Crystal & Space group & Case & Theory & Remark & Result \\
\hline
HfGeTe & P4/nmm & holes & r2SCAN + SOC & The undoped crystal's own electrons and holes change the coefficient by 10 μV/K or more up to 10²¹ per cm³ at 300 K, up to 10²¹ at 600 K and up to 10²¹ at 900 K, and the second set's often at heavier doping and lower temperature too. Those values, of which some even have their sign reversed, hang on the overlap, and on giving electrons and holes the same relaxation time. r2SCAN can close a real gap. HSE06 gives these bands no gap & thermopower at 300 K for a doping level of 1e+18 cm⁻³ -3 μV/K; thermopower at 300 K for a doping level of 1e+19 cm⁻³ -3 μV/K; thermopower at 300 K for a doping level of 1e+21 cm⁻³ -7 μV/K \\
TlHoSe2 & R-3m & electrons & HSE & - & thermopower at 300 K for a doping level of 1e+18 cm⁻³ -596 μV/K; thermopower at 300 K for a doping level of 1e+19 cm⁻³ -399 μV/K; thermopower at 300 K for a doping level of 1e+20 cm⁻³ -210 μV/K; thermopower at 300 K for a doping level of 1e+21 cm⁻³ -82 μV/K \\
CuAuTeSe$_3$ & P2$_1$/m & p-type carriers & HSE06 + SOC & - & thermopower at 300 K for a doping level of 1e+21 cm⁻³ 45 μV/K \\
Li$_3$Ag$_2$Ge$_3$ & Pn$\bar{3}$m & n-type carriers & HSE06 + SOC & - & thermopower at 300 K for a doping level of 1e+20 cm⁻³ -16 μV/K \\
YWC2 & Pnma & electrons & HSE06 + SOC & - & thermopower at 300 K for a doping level of 1e+18 cm⁻³ 0 μV/K; thermopower at 300 K for a doping level of 1e+19 cm⁻³ 0 μV/K; thermopower at 300 K for a doping level of 1e+20 cm⁻³ 0 μV/K; thermopower at 300 K for a doping level of 1e+21 cm⁻³ 1 μV/K \\
CsH$_5$P$_2$O$_6$ & C2/c & p-type carriers & HSE06 + SOC & The holes are so heavy that they may hop rather than move in bands, which the calculation assumes & thermopower at 300 K for a doping level of 1e+18 cm⁻³ 760 μV/K; thermopower at 300 K for a doping level of 1e+19 cm⁻³ 562 μV/K; thermopower at 300 K for a doping level of 1e+20 cm⁻³ 364 μV/K; thermopower at 300 K for a doping level of 1e+21 cm⁻³ 170 μV/K \\
As$_2$SeS$_2$ & P2$_1$/c & n-type carriers & r2SCAN + SOC & - & thermopower at 300 K for a doping level of 1e+21 cm⁻³ -12 μV/K \\
Y$_2$Zr$_8$O$_{19}$ & P$\bar{4}$m2 & n-type carriers & HSE06 + SOC & - & thermopower at 300 K for a doping level of 1e+18 cm⁻³ -442 μV/K; thermopower at 300 K for a doping level of 1e+19 cm⁻³ -244 μV/K; thermopower at 300 K for a doping level of 1e+20 cm⁻³ -67 μV/K \\
anorpiment (As$_2$S$_3$) & - & n-type carriers & r2SCAN + SOC & - & thermopower at 300 K for a doping level of 1e+21 cm⁻³ -48 μV/K \\
CuP$_{10}$ & P$\bar{1}$ & n-type carriers & r2SCAN + SOC & The undoped crystal's own electrons and holes change the coefficient by 10 μV/K or more up to 10¹⁸ per cm³ at 900 K, and the second set's often at heavier doping and lower temperature too. Those values hang on the gap, and on giving electrons and holes the same relaxation time. r2SCAN usually makes a gap too narrow. HSE06 gives these bands a gap of 1.67 eV & thermopower at 300 K for a doping level of 1e+21 cm⁻³ -39 μV/K \\
hexagonal Na$_3$Bi & P6$_3$/mmc & p-type carriers & HSE06 + SOC & - & thermopower at 300 K for a doping level of 1e+18 cm⁻³ 7 μV/K; thermopower at 300 K for a doping level of 1e+19 cm⁻³ 139 μV/K \\
AgCuIn$_2$Se$_4$ & I$\bar{4}$2m & p-type carriers & HSE06 + SOC & - & thermopower at 300 K for a doping level of 1e+18 cm⁻³ 478 μV/K; thermopower at 300 K for a doping level of 1e+19 cm⁻³ 290 μV/K; thermopower at 300 K for a doping level of 1e+20 cm⁻³ 134 μV/K; thermopower at 300 K for a doping level of 1e+21 cm⁻³ 54 μV/K \\
α-Y$_2$Si$_2$O$_7$ & - & n-type carriers & HSE06 + SOC & - & thermopower at 300 K for a doping level of 1e+21 cm⁻³ -5 μV/K \\